Computed values

With RPBE//rev-vdW-DF2, we obtain for the loss of one H atom from adsorbed CH3C(CH)NCCH to the Co/Si-terminated CoSi(100) surface, leaving CH3C(C)NCCH* and H* (remark: not checked against measurements) a Δ_rE for separately adsorbed species of 0.88 eV.
Calculations on the surface reaction CH2NH_ads → CH2_ads + NH_ads over W(110) with rev-vdW-DF2 (remark: not checked against measurements) yield a Δ_rE for separately adsorbed species of -1.15 eV.